| formula | system | method | remark | initial-state O 1s core-level binding energy shift relative to the O average in the defect-free film [eV] | initial-state chemical shift of the O 1s XPS binding energy from the same atom's defect-free value [eV] |
|---|---|---|---|---|---|
| amorphous In-Ga oxide (In:Ga = 2:1) | O atom (bonded to 3 In; 3.00 Å from the defect) at interstitial H (charge +1; as a hydroxyl; nearest metals In at 2.6 Å, Ga at 2.6 Å, In at 2.7 Å, In at 2.8 Å and In at 3.5 Å) | r²SCAN | not checked against measurements; a learned potential made the glass; without the cell's charged background, about 0.2 eV higher per unit of positive charge; with the core hole its sign may differ | -0.32 | -0.05 |
| amorphous gallium-zinc oxide (1:2 Ga:Zn) | O atom (of a hydroxyl; neighbours Ga at 2.02 Å (which has 4 O), Zn at 2.03 Å (4 O), Zn at 2.24 Å (5 O); H at 0.970 Å; 0.97 Å from the defect) at an O vacancy holding two H (charge +2; as one H on metal and a hydroxyl; the missing O was bonded to 1 Ga and 3 Zn; nearest metals Ga at 1.7 Å, Zn at 2.3 Å, Zn at 2.8 Å, Zn at 3.0 Å and Zn at 3.4 Å) | r²SCAN | not checked against measurements; a learned potential made the glass; without the cell's charged background, about 0.2 eV higher per unit of positive charge; with the core hole its sign may differ | 1.57 | 1.99 |
| amorphous indium-zinc oxide (1:2 In:Zn) | O atom (bonded to 1 In and 2 Zn; to 2 In and 2 Zn without the defect; 1.89 Å from the defect) at interstitial H (charge +1; as a hydroxyl; nearest metals Zn at 2.4 Å, Zn at 2.5 Å, Zn at 2.6 Å, In at 2.7 Å and Zn at 3.0 Å) | r²SCAN | not checked against measurements; a learned potential made the glass; without the cell's charged background, about 0.2 eV higher per unit of positive charge; with the core hole its sign may differ | -0.20 | -0.31 |
| amorphous indium-zinc oxide (1:3 In:Zn) | O atom (bonded to 1 In and 2 Zn; to 1 In and 3 Zn without the defect; 2.95 Å from the defect) at an O vacancy with one H 3.5 Å away (charge -1; as H on metal; the missing O was bonded to 1 In and 3 Zn; the metals nearest to the vacant site are Zn at 1.5 Å, Zn at 2.0 Å, Zn at 2.1 Å, In at 2.1 Å and In at 3.5 Å) | r²SCAN | not checked against measurements; a learned potential made the glass; it may ionize in a larger cell; metals trap two of the electrons, and in HSE06 such forms are almost never as stable as charge +1; without the cell's charged background, about 0.2 eV higher per unit of positive charge; with the core hole its sign may differ | -0.04 | -0.29 |
| amorphous Ga-Zn oxide (Ga:Zn = 5:1) | O atom (bonded to 3 Ga; 2.61 Å from the defect) at an O vacancy (charge +2; the missing O was bonded to 2 Ga and 1 Zn; nearest metals Ga at 2.1 Å, Ga at 2.5 Å, Zn at 2.6 Å, Ga at 2.9 Å and Ga at 3.3 Å) | r²SCAN | not checked against measurements; a learned potential made the glass; includes a lasting rearrangement of the glass; without the cell's charged background, about 0.2 eV higher per unit of positive charge; with the core hole its sign may differ | 0.11 | -0.33 |
| amorphous In-Ga-Zn-O (In:Ga:Zn = 2:3:1) | O atom (bonded to 2 In and 2 Ga; 3.06 Å from the defect) at interstitial H (charge -1; as a hydroxyl; nearest metals Zn at 2.2 Å, In at 2.4 Å, In at 2.6 Å, In at 2.8 Å and Ga at 3.3 Å) | r²SCAN | not checked against measurements; a learned potential made the glass; metals trap two of the electrons, and in HSE06 such forms are almost never as stable as charge +1; without the cell's charged background, about 0.2 eV higher per unit of positive charge; with the core hole its sign may differ | 0.10 | 0.12 |
| amorphous In-Ga-Zn-O (In:Ga:Zn = 3:1:1) | O atom (bonded to 3 In and 1 Ga; 3.64 Å from the defect) at an O vacancy holding two H (charge 0; as two H on metals; the missing O was bonded to 4 In; nearest metals In at 2.1 Å, In at 2.2 Å, In at 2.4 Å, In at 2.6 Å and In at 3.8 Å) | r²SCAN | not checked against measurements; a learned potential made the glass; the structure isn't a minimum in HSE06; with the core hole its sign may differ | 0.25 | 0.00 |
| amorphous In-Ga-Zn oxide (In:Ga:Zn = 1:3:2) | O atom (bonded to 2 Ga and 1 Zn; 3.62 Å from the defect) at interstitial H (charge +1; as a hydroxyl; nearest metals Ga at 2.3 Å, Zn at 2.4 Å, Zn at 2.5 Å, Zn at 2.7 Å and Ga at 2.9 Å) | r²SCAN | not checked against measurements; a learned potential made the glass; includes a lasting rearrangement of the glass; without the cell's charged background, about 0.2 eV higher per unit of positive charge; with the core hole its sign may differ | -0.02 | 0.00 |
| amorphous Ga-Zn oxide (Ga:Zn = 1:5) | O atom (bonded to 1 Ga and 3 Zn; 3.36 Å from the defect) (the lower in shift of 2 such) at an O vacancy (charge +2; the missing O was bonded to 2 Ga and 1 Zn; nearest metals Ga at 1.9 Å, Zn at 2.2 Å, Zn at 3.3 Å, Zn at 3.5 Å and Zn at 3.5 Å) | r²SCAN | not checked against measurements; a learned potential made the glass; includes a lasting rearrangement of the glass; without the cell's charged background, about 0.2 eV higher per unit of positive charge; with the core hole its sign may differ | -0.10 | -0.35 |
| amorphous In-Ga-Zn-O (In:Ga:Zn = 1:2:1) | O atom (bonded to 1 In and 2 Ga; 2.64 Å from the defect) at an O vacancy holding two H (charge 0; as two H on metals; the missing O was bonded to 2 In, 1 Ga and 1 Zn; nearest metals Zn at 2.1 Å, In at 2.2 Å, Ga at 2.3 Å, In at 2.4 Å and In at 3.3 Å) | r²SCAN | not checked against measurements; a learned potential made the glass; with the core hole its sign may differ | 0.27 | 0.19 |
| amorphous indium-gallium oxide (1:1 In:Ga) | O atom (bonded to 2 In and 1 Ga; 3.12 Å from the defect) at an O vacancy (charge +2; the missing O was bonded to 1 In and 2 Ga; nearest metals Ga at 2.1 Å, In at 2.3 Å, Ga at 2.4 Å, Ga at 3.0 Å and In at 3.5 Å) | r²SCAN | not checked against measurements; a learned potential made the glass; without the cell's charged background, about 0.2 eV higher per unit of positive charge; with the core hole its sign may differ | -0.34 | 0.10 |
| amorphous indium-gallium oxide (3:1 In:Ga) | O atom (bonded to 4 In; 3.57 Å from the defect) at an O vacancy holding one H (charge +1; as H on metal; the missing O was bonded to 4 In; nearest metals In at 2.2 Å, In at 2.4 Å, In at 2.6 Å, In at 2.7 Å and Ga at 2.9 Å) | r²SCAN | not checked against measurements; a learned potential made the glass; without the cell's charged background, about 0.2 eV higher per unit of positive charge; with the core hole its sign may differ | 0.27 | 0.00 |
| amorphous gallium-zinc oxide (1:1 Ga:Zn) | O atom (bonded to 3 Ga; 2.60 Å from the defect) at interstitial H (charge -1; as H on metal; nearest metals Zn at 1.6 Å, Zn at 1.7 Å, Ga at 3.2 Å, Ga at 3.2 Å and Ga at 3.5 Å) | r²SCAN | not checked against measurements; a learned potential made the glass; usually not the lowest form at this charge; includes a lasting rearrangement of the glass; without the cell's charged background, about 0.2 eV higher per unit of positive charge; with the core hole its sign may differ | 0.45 | -0.21 |
| amorphous indium-zinc oxide (2:1 In:Zn) | O atom (bonded to 3 In and 1 Zn; 3.42 Å from the defect) at interstitial H (charge -1; as H on metal; nearest metals Zn at 1.7 Å, In at 1.9 Å, Zn at 2.8 Å, Zn at 3.0 Å and Zn at 3.4 Å) | r²SCAN | not checked against measurements; a learned potential made the glass; usually not the lowest form at this charge; includes a lasting rearrangement of the glass; without the cell's charged background, about 0.2 eV higher per unit of positive charge; with the core hole its sign may differ | -0.20 | -0.08 |
| In2O3 with an amorphous structure | O atom (bonded to 4 In; 2.53 Å from the defect) at an O vacancy with one H 3.3 Å away (charge -1; as H on metal; the missing O was bonded to 3 In; the metals nearest to the vacant site are In at 1.4 Å, In at 1.9 Å, In at 2.3 Å, In at 3.1 Å and In at 3.8 Å) | r²SCAN | not checked against measurements; a learned potential made the glass; metals trap two of the electrons, and in HSE06 such forms are almost never as stable as charge +1; without the cell's charged background, about 0.2 eV higher per unit of positive charge; with the core hole its sign may differ | 0.15 | 0.05 |
| amorphous gallium-zinc oxide (2:1 Ga:Zn) | O atom (bonded to 2 Ga and 1 Zn; 2.35 Å from the defect) at interstitial H (charge -1; as H on metal; nearest metals Ga at 1.6 Å, Ga at 2.0 Å, Ga at 2.5 Å, Ga at 3.1 Å and Zn at 3.4 Å) | r²SCAN | not checked against measurements; a learned potential made the glass; usually not the lowest form at this charge; without the cell's charged background, about 0.2 eV higher per unit of positive charge; with the core hole its sign may differ | -0.14 | -0.19 |